DFT results

At the LDA level, a sheet of Sb2Se2Te in R3m (2 layers) (remark: doubtful) shows an electron affinity χ of 4.49 eV. According to r2SCAN+D3(BJ)-ATM, a free-standing 2D crystal of MoSeTe (remark: doubtful) has an electron affinity χ of 4.93 eV. At the HSE06+D3(BJ) level, a free-standing 2D crystal of Ga₂SeS (remark: doubtful) shows an electron affinity χ of 3.31 eV. Experimentally, the (110) surface of GaP (F-43m) has an electron affinity of 3.45 eV (single crystal, (110) face, cleaved surface, approximate preliminary value, photoemission). At the PBE level, the (110) face of zinc-blende gallium phosphide (7.8 Å film) shows an electron affinity χ of 4.08 eV. Measurements on ZnTe (zincblende, F-43m) find an electron affinity of 3.53 eV. According to LDA, the (112̄0) face of wurtzite zinc telluride (10.7 Å film) has an electron affinity χ of 3.64 eV. Experimentally, LiNbO3 (R3c) has an electron affinity of 1.5 eV. According to RPBE, the (11-20) surface of ferroelectric LiNbO3 in R3c (10.3 Å film) has an electron affinity χ of 3.66 eV. According to HSE06@PBE, the (010) face of monoclinic Zn₆SSe₅ in Cm (18.1 Å film) has an electron affinity χ of 3.89 eV. According to LDA, a free-standing 2D crystal of monoclinic Ge₃Si₃P₄As₂ in Cm (1 layer) (remark: doubtful) has an electron affinity χ of 4.17 eV.